Computed values

Formula	System	Method	Remark	Gibbs free energy barrier at 25 °C (largest rise from the reactants or any preceding minimum) [kJ mol⁻¹]	Decadic logarithm of the Eyring–Polanyi rate per bond in s⁻¹ at 25 °C in neat water
hydrolysis of the Si–N bond in the silicon nitride cluster model Si(OH)3-NH2 by water in aqueous solution	microsolvated by 6 additional waters, in pure water, associative channel	LC-ωPBE-D3(BJ)/SMD//B3LYP-D4	this method missed its lab check; ωB97M-V's Si-N barriers are far below those from measured etch rates	44.2	5.0